Simulation summary

TaVSe5 in Pm, +2% biaxial strain in the (001) plane, other dimensions held; GLLB-SC; calculated min. direct gap 0.830 eV